Calculated properties

Calculations on AlO(HNO3)13(XeF2)16(NO3)2(OH)·H2O (Cm, No. 8) with r2SCAN+D4 yield a ρ of 3.27 g cm⁻³, a ΔE vs. competing phases of 200 meV atom⁻¹ and a Fermi-level density of states of 0.08 per eV per atom.
Calculations on SmNiSi3 (Cmmm, No. 65) with r2SCAN yield a ρ of 5.81 g cm⁻³, a ΔE vs. competing phases of -1 meV atom⁻¹ and a Fermi-level density of states of 0.24 per eV per atom.
With r2SCAN, we obtain for CoZr7O16 (P1) a ρ of 5.65 g cm⁻³, a ΔE vs. competing phases of 86 meV atom⁻¹ and an E_coh per atom of 7.08 eV per atom.
Calculations on Sc8ZrN6 (R-3, No. 148) with r2SCAN+rVV10 yield a ρ of 4.19 g cm⁻³, a ΔE vs. competing phases of 31 meV atom⁻¹, an E_coh per atom of 6.36 eV per atom and a Fermi-level density of states of 0.32 per eV per atom.
With r2SCAN+rVV10, we obtain for Mg3In2Se6 (R-3m, No. 166) a ρ of 4.77 g cm⁻³, a ΔE vs. competing phases of 14 meV atom⁻¹ and an E_coh per atom of 3.56 eV per atom.
With r2SCAN+rVV10, we obtain for CdAlAsSe (R3m, No. 160) a ρ of 4.66 g cm⁻³, a ΔE vs. competing phases of 241 meV atom⁻¹, an E_coh per atom of 3.14 eV per atom and a Fermi-level density of states of 0.14 per eV per atom.
Calculations on AgGe2Te3 (P-1, No. 2) with r2SCAN+rVV10 yield a ρ of 5.90 g cm⁻³, a ΔE vs. competing phases of 78 meV atom⁻¹ and an E_coh per atom of 3.12 eV per atom.
With r2SCAN, we obtain for Lu17Al6TaO36 (P1, No. 1) a ρ of 8.77 g cm⁻³ and an E_coh per atom of 7.04 eV per atom.
Calculations on Ge7Si9 (P1) with r2SCAN yield a ρ of 3.73 g cm⁻³, a ΔE vs. competing phases of 8 meV atom⁻¹ and an E_coh per atom of 4.32 eV per atom.
Calculations on MnNi6As (Fm-3m, No. 225) with r2SCAN yield a ρ of 8.92 g cm⁻³, a ΔE vs. competing phases of 53 meV atom⁻¹, an E_coh per atom of 4.40 eV per atom and a Fermi-level density of states of 0.56 per eV per atom.
With r2SCAN, we obtain for ordered Zr0.5Ti0.5B (Amm2, No. 38) a ρ of 5.50 g cm⁻³, a ΔE vs. competing phases of 80 meV atom⁻¹, an E_coh per atom of 6.45 eV per atom and a Fermi-level density of states of 0.60 per eV per atom.
Calculations on ZrInAl (I4_1/amd, No. 141) with r2SCAN yield a ρ of 6.47 g cm⁻³, a ΔE vs. competing phases of 37 meV atom⁻¹, an E_coh per atom of 4.36 eV per atom and a Fermi-level density of states of 0.26 per eV per atom.